DFT results

HSE run on full-Heusler NbNi2Sn finished: mean density of states in a window of roughly ±0.2 eV centred on EF = 0.364 states/eV per atom, avg. Fermi velocity vF = 5.659 10⁵ m/s
r2SCAN+rVV10 run on tetragonal TiPt3 (space group I4/mmm) finished: mean density of states in a window of roughly ±0.2 eV centred on EF = 0.534 states/eV per atom, avg. Fermi velocity vF = 3.802 10⁵ m/s
GGA-PBEsol run on Sc2P (space group P4/nmm), on the lattice of Sc2As finished: mean density of states in a window of roughly ±0.2 eV centred on EF = 0.802 states/eV per atom, direction-averaged Drude plasma frequency = 3.022 eV, Drude ħω_p (ab-plane component) = 3.583 eV, ħω_p,c = 1.312 eV, directionally averaged resistivity–mean free path product = 16.40 10⁻¹⁶ Ω m², basal-plane ρλ = 11.71 10⁻¹⁶ Ω m²
HSEsol run on orthorhombic Y2NiZnSi2 (space group Pmm2), at 2.5 GPa finished: mean density of states in a window of roughly ±0.2 eV centred on EF = 0.411 states/eV per atom
LDA run on monoclinic W4Si3Ge (space group C2/m) finished: mean density of states in a window of roughly ±0.2 eV centred on EF = 0.590 states/eV per atom
HSE06+D3(BJ) run on rhombohedral GeP (space group R-3m) finished: mean density of states in a window of roughly ±0.2 eV centred on EF = 0.022 states/eV per atom
optB88-vdW run on tetragonal Fe3Co4Ga (space group P4/mmm) finished: mean density of states in a window of roughly ±0.2 eV centred on EF = 0.621 states/eV per atom, spin polarization around the Fermi energy = -42.91 %, largest local spin magnetic moment μ_spin = 2.751 μ_B
MS1 run on rhombohedral BaPdLiGa (space group R3m) finished: mean density of states in a window of roughly ±0.2 eV centred on EF = 0.709 states/eV per atom, avg. Fermi velocity vF = 3.591 10⁵ m/s
r²SCAN run on rhombohedral Ga4BP4Sb (space group R3m), at 6 GPa finished: mean density of states in a window of roughly ±0.2 eV centred on EF = 0.108 states/eV per atom
r2SCAN+SOC run on tetragonal Ba2MnZn2Sb2O2 (space group I4/mmm) finished: mean density of states in a window of roughly ±0.2 eV centred on EF = 0.051 states/eV per atom, largest local spin magnetic moment μ_spin = 4.420 μ_B, highest atom-resolved orbital moment mL in absolute value = 0.002 μ_B
GGA-PBEsol run on triclinic Mo8FeW (space group P-1) (remark: not the ground state) finished: mean density of states in a window of roughly ±0.2 eV centred on EF = 0.696 states/eV per atom, spin polarization around the Fermi energy = 11.05 %, modulus of rigidity (Hill average) = 119.5 GPa, Hill-averaged Young's modulus = 312.5 GPa, largest local spin magnetic moment μ_spin = 2.312 μ_B, isotropic Poisson ratio (VRH) = 0.308
HSE run on NiZnGe (space group Pmmm) finished: mean density of states in a window of roughly ±0.2 eV centred on EF = 0.349 states/eV per atom, avg. Fermi velocity vF = 7.939 10⁵ m/s
GGA-PBEsol run on monoclinic SnGe9 (space group Cm) finished: mean density of states in a window of roughly ±0.2 eV centred on EF = 0.031 states/eV per atom, modulus of rigidity (Hill average) = 42.91 GPa, Hill-averaged Young's modulus = 105.1 GPa, isotropic Poisson ratio (VRH) = 0.225, empirically estimated Vickers hardness = 6.479 GPa, longitudinal sound velocity vl (polycrystalline) = 4.748 km/s
LDA run on hexagonal TaRuCo (space group P63/mmc), ε_[0001] = +3%, uniaxial finished: mean density of states in a window of roughly ±0.2 eV centred on EF = 0.666 states/eV per atom, ΔE vs. the undeformed cell = 13.94 meV/atom, stress along the uniaxial loading direction (positive for tension) = 11.12 GPa
HSE run on Hf3TiIn (space group Imm2) finished: mean density of states in a window of roughly ±0.2 eV centred on EF = 0.616 states/eV per atom
r²SCAN run on Ta2PtPd (space group Cmmm), +0.5% biaxial strain in the (001) plane finished: mean density of states in a window of roughly ±0.2 eV centred on EF = 0.606 states/eV per atom, avg. Fermi velocity vF = 5.664 10⁵ m/s, ΔE vs. the undeformed cell = 1.212 meV/atom, average in-plane stress (σxx + σyy)/2 (tensile > 0) = 2.493 GPa
GGA-PBEsol run on monoclinic Pb4GeSn3 (space group Cm) finished: mean density of states in a window of roughly ±0.2 eV centred on EF = 0.198 states/eV per atom
HISS+SOC run on cubic NbRh2Cu (space group Fm-3m) finished: mean density of states in a window of roughly ±0.2 eV centred on EF = 0.162 states/eV per atom, avg. Fermi velocity vF = 5.986 10⁵ m/s
r²SCAN run on cubic Mg2Y (space group Fd-3m) finished: mean density of states in a window of roughly ±0.2 eV centred on EF = 0.973 states/eV per atom, direction-averaged Drude plasma frequency = 3.817 eV, directionally averaged resistivity–mean free path product = 13.02 10⁻¹⁶ Ω m²
HSE run on AgCu2Al (space group Ama2) finished: mean density of states in a window of roughly ±0.2 eV centred on EF = 0.274 states/eV per atom
r2SCAN+rVV10 run on rhombohedral TaSe2 (space group R-3m), [1-100], [11-20] shear strain component = +2.25% finished: mean density of states in a window of roughly ±0.2 eV centred on EF = 0.533 states/eV per atom, avg. Fermi velocity vF = 5.065 10⁵ m/s
HSE12s run on tetragonal RhPtNi2Ge2 (space group P4mm) finished: mean density of states in a window of roughly ±0.2 eV centred on EF = 0.316 states/eV per atom
GGA-PBEsol run on cubic FeSi (space group Pm-3m), -1% biaxial strain parallel to (110) (remark: doubtful: the average over energy may be far from the value at the Fermi level itself, and can even change the other way) finished: mean density of states in a window of roughly ±0.2 eV centred on EF = 0.339 states/eV per atom
r2SCAN+D3(BJ) run on hexagonal WSnS2Se2 (space group P-6m2) finished: mean density of states in a window of roughly ±0.2 eV centred on EF = 0.261 states/eV per atom